SnSi3Ge4 [P-43m] / HSE06@PBE / computed widest gap near the Fermi level 0.747 eV / computed gap between filled and empty levels 0.747 eV